Computed values

c-indium sesquioxide, complex of substitutional Mg on the In site and substitutional Mo on the In site, charge +1, spin 1/2, on the In site with 6 O at a mean 2.18 Å and the In site with 6 O at a mean 2.19 Å, about C1 symmetry, nucleus: In with 6 O at 2.12 to 2.29 Å, 3.34 Å from the atom with the most spin; HSE (remark: the sign means little, as η is near 1); indium-115 quadrupole coupling constant eQV_zz/h: -115 MHz; asymmetry parameter of the electric-field-gradient (EFG) tensor: 0.95